Computed values

With MS-PBEl, we obtain for GaPd4La2As3 (P-4m2) a DOS within ~0.4 eV of EF of 0.449 states/eV per atom.
With GGA-PBEsol, we obtain for the point defect Si(Ga) in Ga2ZrMg (P4/mmm) (1/16 substitution) a DOS within ~0.4 eV of EF of 0.344 states/eV per atom.
Calculations on Cu4La2AsP3 (Amm2) with r²SCAN yield a DOS within ~0.4 eV of EF of 0.357 states/eV per atom and a mixing enthalpy with respect to I4/mmm LaCu2P2 and I4/mmm LaCu2As2 of 1.178 meV per atom.
Calculations on the point defect As(S) (next to 1 Hf and 2 Sn) in SnNbHf2S8 (P2/m) (1/16 substitution) with mBEEF yield a DOS within ~0.4 eV of EF of 0.196 states/eV per atom.
Calculations on Y4CNS2 (P2/m) with r2SCAN+D3(BJ) yield a DOS within ~0.4 eV of EF of 0.223 states/eV per atom.
With r2SCAN+rVV10, we obtain for W5Mo7 (P2/m) a DOS within ~0.4 eV of EF of 0.525 states/eV per atom.
With GGA-PBEsol, we obtain for the neutral point defect V(Pt) (site 3 of 4) in NiPt9Ta2 (P4/mmm) (24-atom simulation cell) a DOS within ~0.4 eV of EF of 0.766 states/eV per atom, a spin polarisation in the vicinity of the Fermi level of -23.77 %, a net spin magnetization integrated over the cell of 1.862 μ_B and a max. atomic spin moment ms of 0.588 μ_B.
With HSE, we obtain for Nb2Au (P4/nmm) a DOS within ~0.4 eV of EF of 0.595 states/eV per atom.